{"formula": "tetragonal NiPtCu6", "sg": "#107", "case": "superlattice with a 1 + 1 repeat", "xc": "DFT-PBEsol", "N(E) within ~0.4 eV of EF [states/eV per atom]": 0.416}
{"formula": "orthorhombic Zr2ZnN", "sg": "#63", "xc": "DFT (LDA)", "N(E) within ~0.4 eV of EF [states/eV per atom]": 0.464}
{"formula": "AgInS2", "sg": "R-3m", "xc": "WC", "remark": "doubtful: the average over energy may be far from the value at the Fermi level itself, and can even change the other way", "N(E) within ~0.4 eV of EF [states/eV per atom]": 0.260}
{"formula": "trigonal Nb2Ta2AlGa", "sg": "#164", "case": "superlattice with a 2 + 2 repeat", "xc": "DFT-r2SCAN", "N(E) within ~0.4 eV of EF [states/eV per atom]": 0.672}
{"formula": "tetragonal BaAu2Ga2", "sg": "#129", "xc": "rSCAN", "N(E) within ~0.4 eV of EF [states/eV per atom]": 0.518}
{"formula": "Re2S2SeTe", "sg": "P3m1", "xc": "rev-vdW-DF2", "N(E) within ~0.4 eV of EF [states/eV per atom]": 0.816}
{"formula": "InSnCu2", "sg": "P-6m2", "case": "1 + 1 superlattice", "xc": "PBEsol+SOC", "N(E) within ~0.4 eV of EF [states/eV per atom]": 0.348}
{"formula": "orthorhombic W2IrRh", "sg": "#51", "case": "superlattice with a 1 + 1 repeat", "xc": "DFT-PBEsol", "N(E) within ~0.4 eV of EF [states/eV per atom]": 0.685}